LaFePdSb2 [P4/nmm]; PBEsol+DMFT; maximum dynamically screened moment of a d shell in the paramagnetic state 0.793 μB; largest instantaneous d-shell magnetic moment 1.845 μB; effective mass enhancement 1.575
trigonal VMoSe2Te2 [P3m1, no. 156]; PBEsol+DMFT; maximum dynamically screened moment of a d shell in the paramagnetic state 0.720 μB; largest instantaneous d-shell magnetic moment 1.964 μB; effective mass enhancement 1.669
Sc4RuAg2Ga [R-3m]; PBEsol+DMFT; maximum dynamically screened moment of a d shell in the paramagnetic state 0.000 μB; largest instantaneous d-shell magnetic moment 1.447 μB; effective mass enhancement 1.014
tetragonal LaCoSi3 [I4mm, no. 107]; PBEsol+DMFT; maximum dynamically screened moment of a d shell in the paramagnetic state 0.054 μB; largest instantaneous d-shell magnetic moment 1.339 μB; effective mass enhancement 1.101